{"formula": "InNb6Te8", "sg": "P-6", "xc": "r2SCAN meta-GGA", "optical absorption per unit volume of a small spherical particle in water between 400 and 700 nm [μm²/μm³]": 9.4, "optical absorption per unit volume of a small spherical particle in water between 700 and 1350 nm [μm²/μm³]": 3.0}
{"formula": "Sc16O15", "sg": "R-3m", "xc": "r2SCAN meta-GGA", "optical absorption per unit volume of a small spherical particle in water between 400 and 700 nm [μm²/μm³]": 67, "optical absorption per unit volume of a small spherical particle in water between 700 and 1350 nm [μm²/μm³]": 2.1}
{"formula": "gamma′-Ni3Ga", "xc": "r2SCAN meta-GGA", "optical absorption per unit volume of a small spherical particle in water between 400 and 700 nm [μm²/μm³]": 18, "optical absorption per unit volume of a small spherical particle in water between 700 and 1350 nm [μm²/μm³]": 2.9}
{"formula": "BiSn4Te5", "sg": "I4/m", "xc": "r²SCAN+rVV10", "optical absorption per unit volume of a small spherical particle in water between 400 and 700 nm [μm²/μm³]": 8.8, "optical absorption per unit volume of a small spherical particle in water between 700 and 1350 nm [μm²/μm³]": 2.2}
{"formula": "NbRhAs", "sg": "Pnma", "xc": "r2SCAN meta-GGA", "optical absorption per unit volume of a small spherical particle in water between 400 and 700 nm [μm²/μm³]": 11, "optical absorption per unit volume of a small spherical particle in water between 700 and 1350 nm [μm²/μm³]": 4.1}
{"formula": "TiNbCuAu", "sg": "P4mm", "xc": "r2SCAN meta-GGA", "optical absorption per unit volume of a small spherical particle in water between 400 and 700 nm [μm²/μm³]": 12, "optical absorption per unit volume of a small spherical particle in water between 700 and 1350 nm [μm²/μm³]": 3.6}
{"formula": "Y6Au2Al", "sg": "Immm", "xc": "r2SCAN meta-GGA", "optical absorption per unit volume of a small spherical particle in water between 400 and 700 nm [μm²/μm³]": 23, "optical absorption per unit volume of a small spherical particle in water between 700 and 1350 nm [μm²/μm³]": 5.7}
{"formula": "TiPtCuGa", "sg": "F-43m", "xc": "r2SCAN meta-GGA", "optical absorption per unit volume of a small spherical particle in water between 400 and 700 nm [μm²/μm³]": 11, "optical absorption per unit volume of a small spherical particle in water between 700 and 1350 nm [μm²/μm³]": 2.8}
{"formula": "CrAg7", "sg": "Fm-3m", "xc": "r2SCAN meta-GGA", "optical absorption per unit volume of a small spherical particle in water between 400 and 700 nm [μm²/μm³]": 32, "optical absorption per unit volume of a small spherical particle in water between 700 and 1350 nm [μm²/μm³]": 2.4}
{"formula": "NbNiPd2", "sg": "Pmmn", "xc": "r2SCAN meta-GGA", "optical absorption per unit volume of a small spherical particle in water between 400 and 700 nm [μm²/μm³]": 8.3, "optical absorption per unit volume of a small spherical particle in water between 700 and 1350 nm [μm²/μm³]": 3.0}
{"formula": "NbFe6Ge6", "sg": "P6/mmm", "xc": "r2SCAN meta-GGA", "optical absorption per unit volume of a small spherical particle in water between 400 and 700 nm [μm²/μm³]": 10, "optical absorption per unit volume of a small spherical particle in water between 700 and 1350 nm [μm²/μm³]": 4.1}
{"formula": "Ca2RhCuGa", "sg": "Imm2", "xc": "r2SCAN meta-GGA", "optical absorption per unit volume of a small spherical particle in water between 400 and 700 nm [μm²/μm³]": 23, "optical absorption per unit volume of a small spherical particle in water between 700 and 1350 nm [μm²/μm³]": 7.3}
{"formula": "Mg3Ag2Bi", "sg": "P4/mmm", "xc": "r2SCAN meta-GGA", "optical absorption per unit volume of a small spherical particle in water between 400 and 700 nm [μm²/μm³]": 11, "optical absorption per unit volume of a small spherical particle in water between 700 and 1350 nm [μm²/μm³]": 2.1}
{"formula": "Sr4Nb3MoO12", "sg": "Im-3m", "xc": "r²SCAN+U", "optical absorption per unit volume of a small spherical particle in water between 400 and 700 nm [μm²/μm³]": 15, "optical absorption per unit volume of a small spherical particle in water between 700 and 1350 nm [μm²/μm³]": 16}
{"formula": "YScSeS", "sg": "R3m", "xc": "r2SCAN meta-GGA", "optical absorption per unit volume of a small spherical particle in water between 400 and 700 nm [μm²/μm³]": 32, "optical absorption per unit volume of a small spherical particle in water between 700 and 1350 nm [μm²/μm³]": 6.4}
{"formula": "Sr2CaYS4", "sg": "P2/m", "xc": "r2SCAN meta-GGA", "optical absorption per unit volume of a small spherical particle in water between 400 and 700 nm [μm²/μm³]": 2.3, "optical absorption per unit volume of a small spherical particle in water between 700 and 1350 nm [μm²/μm³]": 30}